Calculated properties

Calculations on orthorhombic HfTaSi (Fmmm, No. 69) with PET-OMAD-S (machine-learned potential) yield a GH of 95.27 GPa, a Hill Young's modulus EH of 238.8 GPa, a νH of 0.253, a longitudinal sound velocity vl (polycrystalline) of 4.760 km/s, a vt (polycrystal) of 2.737 km/s and a Debye temperature ΘD from the average sound velocity of 352.9 K.